Computed values

At the SevenNet-l3i5 (machine-learned potential) level, tetragonal PbZn$_{8}$ [I4/mmm] shows a lowest zone-center optical phonon frequency (negative if imaginary) of -32.31 cm-1.